At the PBEsol level, CSiO<sub>4</sub> (space group F-43m) shows a mean electron effective mass of 0.64 electron masses.